DFT results

Cd2MgS2Se [Imm2] | PET-OMAD-S (machine-learned potential) | V/N 25 Å3/atom
SbP4TaO10 [Pc], -1% biaxial strain in the (010) plane | MACE-MPA-0 (machine-learned potential) | V/N 15 Å3/atom
Mg2ZnO3 [P-3m1], (0001)-plane biaxial strain: +1.2% | rigid-ion Morse (force field) | V/N 10 Å3/atom
Fe4CoNi5 [P4/mmm] | EAM (force field) | V/N 11 Å3/atom